formula & space group & system & theory & result \\
\hline
wurtzite CuCl & P63mc & -2% uniaxial strain along [1-100] & PW91 & energy difference ΔE with respect to the unstrained lattice 0.781 meV/atom; uniaxial tensile stress (negative in compression) -0.589 GPa \\
Al2Ga4N3P3 & P3m1 & biaxially strained by -1% in the (0001) plane & PBEsol & energy difference ΔE with respect to the unstrained lattice 2.328 meV/atom; mean biaxial stress (tension positive) -2.476 GPa \\